At the r2SCAN+rVV10 level, Cmcm Y3Ge4(001) on Cmcm InPO4(011) (remark: this method failed a lab check: work of separation) shows a work of separation of 1.75 J/m². At the r2SCAN+rVV10 level, I4/mmm Ca4Sb2O(001) on Fm-3m Xe(100) shows a work of separation of 0.14 J/m², a shortest distance across of 3.48 Å and an interface dipole of 0.27 eV. At the r2SCAN+rVV10 level, Pnnm NiSb2(101) on P213 CoSi(100) shows a work of separation of 2.06 J/m², a shortest distance across of 2.38 Å and a contact potential of 0.11 eV. At the r2SCAN+rVV10 level, CuPd(110) on W2C(111) (ζ-Fe2N structure) shows a work of separation of 3.42 J/m², a work of adhesion (at most twice the metal's surface energy) of 3.42 J/m², a contact angle of 41 degrees and a spacing of 1.69 Å. At the r2SCAN+rVV10 level, a SiSe₂ (110)/Na₂PtO₂ (011) junction shows a work of separation of 0.32 J/m², a shortest distance across of 2.94 Å and an interface dipole of 1.48 eV. At the r2SCAN+rVV10 level, a Cs₂PtCl₆ (100)/HfO₂ (010) (Pbca) junction shows a work of separation of 0.25 J/m², a shortest distance across of 2.81 Å and an interface dipole of -1.64 eV. At the r2SCAN+rVV10 level, a MgF₂ (110)/InGaO₃ (0001) junction shows a work of separation of 0.49 J/m², a shortest distance across of 1.96 Å and an interface dipole of 1.53 eV. According to r2SCAN+rVV10, an Al (100)/SrCuAs (101̄0) junction (remark: this method failed a lab check: work of separation) has a work of separation of 1.30 J/m². At the r2SCAN+rVV10 level, the interface between Mg (0001) and TiSi-ended Ti₅Si₃ (0001) shows a work of separation of 1.86 J/m², a work of adhesion (at most twice the metal's surface energy) of 1.33 J/m², a contact angle of 0 degrees and a spacing of 2.15 Å. According to r2SCAN+rVV10, a LaRhO₃ (001)/orthorhombic SrZrO₃ (001) junction has a work of separation of 3.20 J/m², a shortest distance across of 2.05 Å and an interface dipole of 0.10 eV. According to r2SCAN+rVV10, Im-3m W(110) on Pm-3m CoAl(110) has a work of separation of 5.26 J/m², a shortest distance across of 2.53 Å and a contact potential of -0.20 eV. According to r2SCAN+rVV10, the interface between RuAl (110) and V-ended VB₂ (0001) has a work of separation of 5.29 J/m², a work of adhesion (at most twice the metal's surface energy) of 5.29 J/m², a contact angle of 17 degrees and a spacing of 2.16 Å. At the r2SCAN+rVV10 level, a MoP (101̄0)/Si₂CN₄ (100) junction (remark: this method failed a lab check: work of separation) shows a work of separation of 1.06 J/m². According to r2SCAN+rVV10, a GaS (0001)/InN (0001)A junction has a work of separation of 0.51 J/m² and a shortest distance across of 1.63 Å. According to r2SCAN+rVV10, a V₂AlC (0001)/Bi₂GeTe₄ (0001) junction (remark: this method failed a lab check: work of separation) has a work of separation of 2.45 J/m². According to r2SCAN+rVV10, a Ti₂O (101̄0)/AgAlO₂ (101̄0) junction (remark: this method failed a lab check: work of separation) has a work of separation of 3.16 J/m². According to r2SCAN+rVV10, the interface between Au (001) and TaSi₂ (101̄1) has a work of separation of 2.88 J/m², a work of adhesion (at most twice the metal's surface energy) of 2.79 J/m², a contact angle of 0 degrees and a spacing of 1.49 Å. At the r2SCAN+rVV10 level, a K₂Se (110)/BP (110) junction shows a work of separation of 0.71 J/m², a shortest distance across of 2.18 Å and an interface dipole of -2.78 eV. According to r2SCAN+rVV10, the interface between Ni (001) and Nb₂O₅ (100) (remark: this method failed a lab check: a work of adhesion's change between two substrates) has a work of separation of 1.47 J/m², a work of adhesion (at most twice the metal's surface energy) of 1.47 J/m² and a contact angle of 120 degrees. According to r2SCAN+rVV10, P-3m1 Ag2BaS2(0001) on Pmn21 Ag3PS4(010) has a work of separation of 0.61 J/m², a shortest distance across of 2.49 Å and an interface dipole of -0.60 eV. According to r2SCAN+rVV10, a HfSi (210)/HfC (100) junction has a work of separation of 1.99 J/m², a shortest distance across of 1.93 Å and a contact potential of -0.03 eV. According to r2SCAN+rVV10, Cmcm Pd3S(110) on Fd-3m TiW(110) [bcc (110)] has a work of separation of 4.33 J/m², a shortest distance across of 2.31 Å and a contact potential of 0.85 eV. At the r2SCAN+rVV10 level, the interface between Al (001) and VSi-ended V₃Si (001) (remark: this method failed its lab check) shows a work of separation of 3.15 J/m², a work of adhesion (at most twice the metal's surface energy) of 2.39 J/m² and a contact angle of 0 degrees. According to r2SCAN+rVV10, Pnma HfSi(210) on Pnna GeAsSe(001) (remark: this method failed a lab check: work of separation) has a work of separation of 0.80 J/m². According to r2SCAN+rVV10, the interface between Pt (001) and WO₃ (1̄01) (remark: this method failed a lab check: a work of adhesion's change between two substrates) has a work of separation of 0.53 J/m², a work of adhesion (at most twice the metal's surface energy) of 0.53 J/m² and a contact angle of 142 degrees. According to r2SCAN+rVV10, a CoPt (101)/Nb₂AlC (0001) junction has a work of separation of 5.16 J/m², a shortest distance across of 2.50 Å and a contact potential of 0.25 eV. According to r2SCAN+rVV10, R-3m NaTmS2(10-14) on P-4m2 Si3Ge(110) [diamond structure (100)] has a work of separation of 0.66 J/m², a shortest distance across of 2.20 Å and an interface dipole of -0.71 eV. According to r2SCAN+rVV10, Im-3m Na(110) on Ia-3 In2O3(110) (remark: this method failed a lab check: work of separation) has a work of separation of 1.63 J/m². At the r2SCAN+rVV10 level, F-43m CdTe(110) on P-3m1 Pr2O2Se(01-11) shows a work of separation of 0.37 J/m², a shortest distance across of 2.27 Å and an interface dipole of 0.84 eV. At the r2SCAN+rVV10 level, a CaTe (100)/B₂O₃ (011̄1) junction shows a work of separation of 0.44 J/m², a shortest distance across of 2.40 Å and an interface dipole of -0.26 eV. According to r2SCAN+rVV10, a NbRu (101)/AlP (110) junction (remark: this method failed a lab check: work of separation) has a work of separation of 2.80 J/m². According to r2SCAN+rVV10, a ScAl₃ (100)/KN₃ (112) junction (remark: this method failed a lab check: work of separation) has a work of separation of 0.61 J/m².